DFT results

| crystal | space group | system | theory | maximum atomic magnetic moment [μB] | min. on-site moment μ_min (negative if antiparallel to μ_max) [μB] | Σμ_i over all atoms in the 64-atom cell [μB] |
|---|---|---|---|---|---|---|
| molybdenum monophosphide | P-6m2 | free-standing wire, 1.91 nm across and running along [2-1-10],, modeled as a periodic Mo32P32 cell of 64 atoms | RPBE on rescaled r2SCAN geometries | 0.71 | -0.08 | 1.29 |